a single Nb adatom at an A step (with a square microfacet) of Pd(111) by RPBE (remark: the same calculation in r2SCAN+rVV10 missed its lab check on barriers; the adatom is metastable, as it's lower once it enters or rearranges the surface; the program warned about an electronic state; the slab's magnetism may be an artefact) → hopping barrier on the upper terrace 0.103 eV, hopping barrier along the step's foot 0.762 eV, Ehrlich-Schwoebel barrier by a hop (descent saddle less terrace saddle) 1.457 eV, barrier for descending the step by exchange, from its upper edge 0.281 eV, Ehrlich-Schwoebel barrier by exchange (descent saddle less terrace saddle) 0.178 eV
silanol-terminated SiO2 (α-cristobalite, (101) face) with 4.9 single ≡Si–OH sites per nm², C atom (in C3H11AlNO3; bonded to 3 H and N; one of 3 alike) of the adsorbed product of the step O-AlH2(NMe3)* + O3 → O-AlH(NMe3)(OOOH)* (earlier: AlH3(NMe3) binds at O-H and loses H as H2), coverage 0.61 per nm² by r2SCAN on r2SCAN+rVV10 geometries (remark: the product may have lower forms) → Bader charge of C (ground state) 0.23 e, Bader charge of C (with the core hole, counting its charge) -0.80 e, adsorbate's gain of Bader electrons with the core hole (which overstates the charge transfer) 0.05, range of the initial-state C 1s shifts over the like atoms (highest less lowest) 0.30 eV
gas-phase reaction Mo(cyclo[CH2CHCHCHCHCHCH])(CO)2 + Si(OH)(CH3)(OSiH3)2 → MoH(cyclo[CH2CHCHCHCHCHCH])(OSi(CH3)(OSiH3)2)(CO)2, second reactant: a molecular model of a silanol beside a methyl; surface modeled: a low-k organosilicate by PW6B95-D3(BJ)//ωB97X-D3(BJ) (remark: not checked against measurements) → activation enthalpy at 298 K (from separated reactants, singlet path) -4.5 kJ/mol
hydroxylated wurtzite ZnO(0001) (5.6 bridging OH/nm²), surface O atom (bonded to H and Zn, and to Zn of the adsorbate; donating an H bond to O; 0.6 Å above the adsorbate-free surface's top heavy atom) beside intact adsorbed ZnEt2, coverage 0.92 per nm² by r2SCAN ΔSCF on r2SCAN+rVV10 geometries (remark: its lab check passed, but had no case like this; the slab has an unscreened polarization field; at best metastable, as a reacted form is lower; a bond of the surface opens) → final-state (screening) part of the O 1s shift (relative to the substrate's own line) 0.88 eV
cubic AlP, H interstitial (H_i), charge -1 by DFT (PBEsol) (remark: rough, as an atom is too loosely held to be harmonic) → stretching force constant between H and Al (the 2 nearest Al) -0.1 eV/Å², stretching force constant between H and Al (the 3rd to 4th nearest Al) -0.9 eV/Å², stretching force constant between H and P (the nearest P) 1.4 eV/Å², stretching force constant between H and P (the 2nd to 5th nearest P) 1.1 eV/Å², stretching force constant between H and P (the 6th nearest P) 0.8 eV/Å²
wurtzite GaN (space group P63mc), In on Ga's site next to a vacancy of Ga, charge -2, spin 1/2, about Cs symmetry, nucleus: In with 4 N at 2.07 to 2.17 Å, part of the defect, 2.07 Å from the atom with the most spin by r2SCAN on HSE06 geometries (remark: the isotropic part lacks core polarization) → isotropic ¹¹⁵In hyperfine coupling a -157 MHz, axial ¹¹⁵In hyperfine coupling b (A∥ = a + 2b) -3.28 MHz
amorphous GaZnO_x (Ga/Zn = 1/2), O atom (neighbours Zn at 1.92 Å (which has 3 O), Zn at 1.93 Å (4 O), Zn at 1.95 Å (4 O), Zn at 2.08 Å (5 O); 3.52 Å from the defect) at an O vacancy holding one H (charge 0; as H on metal; the missing O was bonded to 1 Ga and 3 Zn; nearest metals Zn at 1.7 Å, Zn at 2.0 Å, Zn at 2.1 Å, Ga at 2.2 Å and Zn at 3.3 Å) by HSE06 on r2SCAN geometries (remark: a learned potential made the glass; this form is never the stable one in HSE06) → net s spin on the atom (in its PAW sphere) 0.006 electrons, net p spin on the atom (in its PAW sphere) 0.046 electrons
c-In2O3, missing O atom complexed with a Hf dopant on an In site (VO–HfIn), on the In site with 6 O neighbours at a mean 2.19 Å, net spin 0 μB at charge +3 and 1 μB at charge +2 by DFT (r2SCAN) (remark: the pair isn't bound at some charges; from an extrapolated curve; such values missed their lab check) → relaxation energy (charge +2, from the geometry of charge +3) 0.45 eV, Huang Rhys factor (charge +2, from the geometry of charge +3) 21
w-AlN, S dopant on a N site complexed with a B dopant on an Al site (SN–BAl), charge -1, atom: Al with 3 N at 1.86 to 1.87 Å and 1 S at 2.17 Å, 2.2 Å from the defect by DFT (r2SCAN) → Bader charge of Al (ground state) 2.37 e, change in the Bader charge of Al (from the perfect crystal) -0.03 e
the aqueous cleavage of the Si-O bond of SiF3-OGa(OH)2(H2O) (a cluster model of a silicate of Ga) by HF, 3 further explicit waters, etchant at 1 mol/L, associative path by LC-ωPBE-D3(BJ)/SMD//B3LYP-D4 (remark: this method missed its lab check; the metal has fewer neighbors than in many solids, so may react far more easily than its film; the metal may hold too few waters; forms with a further bridge, which can be much lower, were left out) → Gibbs energy barrier at 25 °C (largest rise from the reactants or any minimum reached first) 38.0 kJ/mol, log10 of the Eyring rate per bond in s⁻¹ (25 °C, 1 mol/L of etchant) 6.1
the reaction Mo(C6H6)2* → Mo(cyclo[CCHCHCHCHCH])(C6H6)* + H* on Mo(321) precovered with 10.8 NH per nm², 1.67 nm² cell by harmonic transition-state theory on rev-vdW-DF2 (remark: this method missed its lab check on clean surfaces' barriers; an adsorbed state may be short-lived; it may split as it lands; may be too fast, as any rise to the separated fragments isn't counted) → log10 of the forward rate constant in s⁻¹ (200 °C) 7.0, log10 of the forward rate constant in s⁻¹ (300 °C) 7.9, log10 of the forward rate constant in s⁻¹ (400 °C) 8.6
amorphous indium gallium zinc oxide with an atomic ratio of In:Ga:Zn = 2:1:2, O atom (bonded to 1 In, 1 Ga and 2 Zn at 1.96 to 2.18 Å), defect-free, quenched sample 5 by LAK on r2SCAN geometries (remark: such values missed their lab check; a learned potential made the glass) → quadrupole coupling C_Q of ¹⁷O -1.72 MHz
surface reaction RuF5* + AlH3* ⟶ AlH3F* + RuF4* on the Al/Ru-terminated RuAl(110) slab by RPBE//rev-vdW-DF2 (remark: this method puts whole depositions too far uphill) → reaction energy (each species adsorbed separately) -1.46 eV
bare, unpassivated (-111) surface of the monoclinic polymorph of ZrO2, F atom (in F3S; bonded to S, and to Zr of the surface; F-S 1.86 Å, F-surface Zr 2.29 Å) of reacted SF4 (split into F3S (on O and Zr) and F (on Zr)), coverage 0.75 per nm² by PBEsol ΔSCF on r2SCAN+rVV10 geometries (remark: not checked against measurements; other products may be lower) → core-level F 1s binding-energy shift (relative to F bonded to S in gaseous SF4, a mean over 4 such atoms) -3.41 eV
bare β-Ga2O3(010), ordered monolayer of the sulfonic acid C10H5F17O3S (R-SO3H → RSO3* + H*, R = 1H,1H,2H,2H-perfluorodecyl, H* on a surface anion) by optB88-vdW on rev-vdW-DF2 geometries (remark: this kind of calculation missed its lab check) → packing density with the lowest energy per molecule (out of 1.46 and 2.91) 1.46 molecules/nm²
amorphous InZnO_x (In/Zn = 1/1), O atom (bonded to 2 In and 2 Zn at 2.00 to 2.17 Å), defect-free, quenched sample 7 by r2SCAN with semicore states (remark: such values missed their lab check; a learned potential made the glass) → quadrupole coupling C_Q of ¹⁷O -2.46 MHz
hydroxylated α-Al2O3(0001) termination with 15.3 μ-OH/nm², Ga atom (in Cl5Ga2; bonded to 3 Cl, and to 3 O of the surface) of the adsorbed product of the step O-H* + Ga2Cl6 → O-Ga2Cl5* + HCl, coverage 0.73 per nm² by r2SCAN on r2SCAN+rVV10 geometries (remark: the product may have lower forms) → Bader charge of Ga (ground state) 1.80 e, Bader charge of Ga (with the core hole, counting its charge) 2.10 e, adsorbate's gain of Bader electrons with the core hole (which overstates the charge transfer) 0.27
nitrogen on the oxygen site near the interface of a-Al2O3 on a-InGaZnO4, 5.2 Å into the amorphous Al2O3 from interface 2, at a site bonded to 3 Al by hybrid DFT (HSE06) (remark: one site in one model; a nearby site is lower; a lower state of another sort isn't counted; includes a wider rearrangement of the stack; not converged with the cell's size; an unsure charge correction; this method missed its lab check) → transition level above valence band of amorphous InGaZnO4 (+5/+4) 1.36 eV, transition level below conduction band of amorphous InGaZnO4 (+5/+4) 1.26 eV, transition level above valence band of amorphous Al2O3 (+5/+4) 1.05 eV, transition level below conduction band of amorphous Al2O3 (+5/+4) 4.39 eV, transition level above valence band of amorphous InGaZnO4 (+4/0) 2.31 eV, transition level below conduction band of amorphous InGaZnO4 (+4/0) 0.32 eV
transition state 2 of the Si(NHSiH3)(NH2)2-NH2 + H2F3⁻ reaction in water (Si-N cleavage, silicon nitride cluster model), 3 further explicit waters, etchant at 1 mol/L, associative path; at this point: Si-N breaks and H transfer by B3LYP-D4/C-PCM → Si-N distance (bond to the leaving group) 2.818 Å, magnitude of the imaginary frequency 72 cm-1
the reaction SiH2I2* → SiHI2* + H* on Si-terminated NiSi2(111) precovered with 15.6 Si per nm², 1.15 nm² cell by harmonic transition-state theory on RPBE//rev-vdW-DF2 (remark: a lower path, on which other bonds change too, may exist; only an estimate, as no saddle converged) → log10 of the reaction probability per collision from the gas (300 °C) -13.5
bare hexagonal La2O3(0001), band of the Mo-Cl stretch of Cl bonded to Mo (mixed with the La-O stretch of O bonded to La and Mo; one mode per cell) at the reacting site after the step MoO2Cl2 → MoO2Cl* + Cl*, 1.2 nm² cell by rev-vdW-DF2 (remark: such values missed their lab check in r2SCAN+rVV10; the product may have lower forms) → harmonic wavenumber 381 cm-1
bare C54-TiSi2(001), C atom (bonded to H, C and 2 Co, and to Ti of the surface) of intact adsorbed dicobalt hexacarbonyl tert-butylacetylene, coverage 0.64 per nm² by PBEsol ΔSCF on r2SCAN+rVV10 geometries (remark: its lab check passed, but had no case like this; the thin slab distorts; the surface is metastable, as it has a lower form; partly dissociated, with a bond stretched by over 18%) → core-level C 1s binding energy (from the Fermi level, calibrated to one measured line) 283.74 eV
AlSb (F-43m) with S on 6.25% of the Sb sites (1.1×10²¹ cm⁻³), periodic array of neutral dopants, at the undoped r2SCAN+rVV10 lattice, no spin-orbit coupling by TASK on r2SCAN geometries (remark: not checked against measurements; one dopant per cell can't show mixed charge states; dopant states pin the Fermi level, so the carrier count is an estimate) → number of free electrons per dopant 0.89
Si0.5Ge0.5(100) dimer row with OH on Si and H on Ge in every dimer, alternating side to side, band of the Si-O stretch of OH bonded to Si (mixed with the motion of the slab's own bonds; bend of OH bonded to Si; 2 modes per cell) at the reacting site after the step O-H* + HfCl4 → O-HfCl3* + HCl, 1.2 nm² cell by rev-vdW-DF2 (remark: one random arrangement of the alloy; the product may have lower forms) → harmonic wavenumber (intensity-weighted mean) 866 cm-1
the reaction H2O* → OH* + H* on Ir(111) precovered with 2.9 PF3 per nm², 1.03 nm² cell by rev-vdW-DF2 (remark: this method missed its lab check on clean surfaces' barriers; any barrier to entering the layer is left out) → energy of the transition state relative to the gas-phase reactant 0.28 eV
chlorine at the coincidence-lattice interface between Ru(0001) and the N-terminated (0001) face of WC-type TaN, one solute atom per 1.01 nm², matched at 16:13 surface cells, rotated by 13.9°, TaN strained by 2.2% and 2.2% by DFT (r2SCAN) (remark: not checked against measurements; an idealized interface, with no sites tried inside the TaN) → segregation energy from a substitutional site in bulk Ru (negative if bound) (most stable site) -2.30 eV
tetragonal Pt2Si (space group I4/mmm), free-standing wire, 0.77 nm across and running along [001],, 18 atoms per repeat, as Pt12Si6, 300 K, current along the wire by DFT (r2SCAN) (remark: not checked against measurements; magnetic here, unlike the bulk, perhaps spuriously; another spin state competes; very sensitive to the Fermi level) → ballistic conductance (Fermi level shifted by -0.2 eV) 0.785 G₀, ballistic conductance (Fermi level shifted by -0.1 eV) 1.33 G₀, ballistic conductance (Fermi level shifted by +0.1 eV) 3.01 G₀, ballistic conductance (Fermi level shifted by +0.2 eV) 1.98 G₀
zinc-blende AlAs (space group F-43m), Ge dopant on an Al site (GeAl), net spin 0 μB at charge +1 and 1 μB at charge 0 by hybrid DFT (HSE06) → transition level above valence band (+1/0) 1.87 eV, transition level below conduction band (+1/0) 0.22 eV
initially clean bixbyite Y2O3(111) with 3.1 O atoms per nm² each replaced by 2 Br, reaction O(surface) + Br2(g) → 2 Br(surface) + 1/2 O2(g), 1.94 nm² cell by r2SCAN+rVV10 (remark: not checked against measurements; a rebuilt layer, which a real surface needn't reach) → mean reaction energy (from zero up to this coverage) -1.82 eV
elementary step Ru(PF3)5* → Ru(PF3)4* + PF3* on Ru(0001) at an I precoverage of 2.5 nm⁻², 1.59 nm² cell by harmonic transition-state theory on RPBE//rev-vdW-DF2 (remark: an adsorbed state may be short-lived; the layer rearranges into a lower form than its reference; the layer has a lower arrangement that the search missed; the search may have missed a lower arrangement of the layer; the saddle is mainly another motion than the bond's breaking; further bonds break past the saddle) → log10 of the backward rate constant in s⁻¹ (300 °C, per site at unit coverages) -12.1
reaction Al(N(CH3)2)(CH3)* → Al(N(CH3)2)* + CH3* on Al-terminated D023-ZrAl3(110) by optB88-vdW//rev-vdW-DF2 (remark: the same calculation in rev-vdW-DF2 missed its lab check) → activation barrier from the adsorbed reactant 0.81 eV
wurtzite ZnO with Li on 4.17% of the cation sites and B on 4.17% of the cation sites, stress-free, one quasi-random Zn44Li2B2O48 cell, uniform polarization reversal through the layered hexagonal structure by HSE06 on r2SCAN+rVV10 geometries → calculated band gap (at the transition state) 2.7 eV